LDA run on (11-20)-oriented rhombohedral ordered Sc0.75In0.25N surface (space group R-3m), 8.1 Å film finished: electron affinity = 3.39 eV
r²SCAN run on (100)-oriented tetragonal SnSi2Ge3 surface (space group I-4m2), 4.1 Å film, hydrogen-capped finished: electron affinity = 3.13 eV